Computed values

Ni11Ir in P-3m1 was studied in r²SCAN (remark: the magnetic order is undecided), where its net magnetic moment μ equals 0.7 μB per atom.
Within r²SCAN, VGe in P2_13 is found to have a net magnetic moment μ of 0.0 μB per atom.